Calculations on a sheet of Sn2PtS4Se2 (+0.8% biaxial strain in its plane) with PET-MAD-S 1.6 (machine-learned potential) yield a minimum optical phonon frequency ω$_{min}$ at the Γ point (imaginary modes negative) of 56.31 cm⁻¹.
Calculations on ordered W$_{0.5}$Mo$_{0.5}$Se$_2$ [P$\bar{6}$m2] with rev-vdW-DF2 yield a minimum optical phonon frequency ω$_{min}$ at the Γ point (imaginary modes negative) of 23.46 cm⁻¹.
With PET-OMat-S (machine-learned potential), we obtain for CrWV$_2$N$_2$ [P4mm] a minimum optical phonon frequency ω$_{min}$ at the Γ point (imaginary modes negative) of 133.4 cm⁻¹.
Calculations on ordered Ta$_{0.5}$Nb$_{0.5}$N [P$\bar{6}$m2] with PBE yield a minimum optical phonon frequency ω$_{min}$ at the Γ point (imaginary modes negative) of 175.5 cm⁻¹.
Calculations on KLiTe2 [P63/mmc] (at 1.5 GPa) with r2SCAN yield a minimum optical phonon frequency ω$_{min}$ at the Γ point (imaginary modes negative) of -40.89 cm⁻¹.
Calculations on AlCuNb$_2$ [Pmmm] (+1% (001) biaxial strain) with r2SCAN yield a minimum optical phonon frequency ω$_{min}$ at the Γ point (imaginary modes negative) of 108.7 cm⁻¹.
Calculations on FeSi-type ruthenium monosilicide [P2$_1$3] with PET-MAD-S 1.6 (machine-learned potential) yield a minimum optical phonon frequency ω$_{min}$ at the Γ point (imaginary modes negative) of 137.2 cm⁻¹.
Calculations on AlFe$_2$Mo [Fm$\bar{3}$m] with LDA yield a minimum optical phonon frequency ω$_{min}$ at the Γ point (imaginary modes negative) of 209.6 cm⁻¹.
With LDA, we obtain for ZnO [F-43m] (-1.5% biaxial strain in the (110) plane) a minimum optical phonon frequency ω$_{min}$ at the Γ point (imaginary modes negative) of 426.9 cm⁻¹.
Calculations on B20 iron monosilicide (+2.4% [001] uniaxial strain) with r2SCAN yield a minimum optical phonon frequency ω$_{min}$ at the Γ point (imaginary modes negative) of 222.9 cm⁻¹.
With PBEsol, we obtain for NbTaK$_2$O$_6$ [P4/mmm] (+1% (110) biaxial strain, out-of-plane dimension fixed) a minimum optical phonon frequency ω$_{min}$ at the Γ point (imaginary modes negative) of -195.6 cm⁻¹.
Calculations on Ge3Si7 [Cm] with Tersoff (force field) yield a minimum optical phonon frequency ω$_{min}$ at the Γ point (imaginary modes negative) of 97.25 cm⁻¹.
With PBE+D3(BJ), we obtain for Hg$_2$AsI [R3m] a minimum optical phonon frequency ω$_{min}$ at the Γ point (imaginary modes negative) of 17.13 cm⁻¹.
Calculations on orthorhombic ruthenium diboride (+2% [001] uniaxial strain) with optB88-vdW yield a minimum optical phonon frequency ω$_{min}$ at the Γ point (imaginary modes negative) of 128.8 cm⁻¹.
With PBEsol, we obtain for Pb$_3$SSe$_2$ [P$\bar{3}$m1] a minimum optical phonon frequency ω$_{min}$ at the Γ point (imaginary modes negative) of 46.40 cm⁻¹.
With RPBE, we obtain for Cu$_2$Mg [Fd$\bar{3}$m] a minimum optical phonon frequency ω$_{min}$ at the Γ point (imaginary modes negative) of 96.56 cm⁻¹.
Calculations on Mg2AlTaO6 [Fm-3m] with MACE-MPA-0 (machine-learned potential) yield a minimum optical phonon frequency ω$_{min}$ at the Γ point (imaginary modes negative) of -300.1 cm⁻¹.
Calculations on B2 ruthenium aluminide [Pm$\bar{3}$m] (-1.2% [110] uniaxial strain) with PBE yield a minimum optical phonon frequency ω$_{min}$ at the Γ point (imaginary modes negative) of 301.1 cm⁻¹.
With EAM (force field), we obtain for B2 FeTi (+3.6% (001) biaxial strain) a minimum optical phonon frequency ω$_{min}$ at the Γ point (imaginary modes negative) of 235.6 cm⁻¹.
With PBEsol, we obtain for wurtzite lithium bromide (-4.5% [1$\bar{1}$00] uniaxial strain, lateral dimensions fixed) a minimum optical phonon frequency ω$_{min}$ at the Γ point (imaginary modes negative) of 35.47 cm⁻¹, a mean electronic dielectric constant ε$_∞$ of 2.910 and a static refractive index n(0) averaged over directions of 1.706. In experiments on unstrained LiBr (Fm-3m), the electronic permittivity is 3.04 and the refractive index is 1.784 (at 589 nm, 298 K).
Calculations on VFeSb [F-43m] (on the lattice of NbFeSb) with WC yield a minimum optical phonon frequency ω$_{min}$ at the Γ point (imaginary modes negative) of 180.6 cm⁻¹.
Calculations on Ga$_3$InTeSe$_3$ [P3m1] (-0.75% (0001) biaxial strain) with r2SCAN+rVV10 yield a minimum optical phonon frequency ω$_{min}$ at the Γ point (imaginary modes negative) of 17.59 cm⁻¹.
Calculations on W2CoNi [P4/mmm] with PET-OMat-S (machine-learned potential) (remark: not the ground state) yield a minimum optical phonon frequency ω$_{min}$ at the Γ point (imaginary modes negative) of 97.67 cm⁻¹.
With PBEsol, we obtain for Sr2ScTaO6 [R-3] a minimum optical phonon frequency ω$_{min}$ at the Γ point (imaginary modes negative) of -35.76 cm⁻¹, a mean electronic dielectric constant ε$_∞$ of 4.750, a static refractive index n(0) averaged over directions of 2.179 and a Δn (n$_e$ − n$_o$) of -0.022.